HSE06 gives trigonal Al4InBN6 [P3m1, No. 156] a calculated bandgap of 2.41 eV.